First-principles data

| formula | system | functional | remark | defect formation energy, E$_F$ set by the metal electrode, μ from the total energy of the O$_2$ molecule [eV] | scavenging energy of this site's O into the electrode onto an inner N site, the displaced N moving towards or into the interface (negative if favorable) [eV] | O scavenging energy, site to pre-existing electrode N vacancy (negative if favorable) [eV] | energy cost of taking O from this site to the nearer interface (negative = energy gain) [eV] |
|---|---|---|---|---|---|---|---|
| an O vacancy in a stack of monoclinic HfO2(010) between TiN(001) electrodes | 6.9 Å from the electrode's outer plane at interface 2, in the monoclinic HfO2, at a site bonded to 4 Hf, 9.4×10¹³ per cm² | LAK | one site in one model; not checked against measurements | 6.62 | 6.88 | 2.18 | 1.10 |